{"compound": "TaS2", "space_group": "Pa-3", "method": "MACE-MPA-0 (machine-learned potential)", "remark": "doubtful: it includes the strain energy of another functional's geometry", "energy relative to the P-6m2 structure [meV/atom]": 468.4}
{"compound": "ordered Mg0.5Cd0.5Se", "space_group": "P3m1", "method": "PBEsol+D3(BJ)", "energy relative to the P-6m2 structure [meV/atom]": -52.81}
{"compound": "NiAs-type ZrTe", "method": "WC", "remark": "doubtful: it includes the strain energy of another functional's geometry", "energy relative to the P-6m2 structure [meV/atom]": 54.19}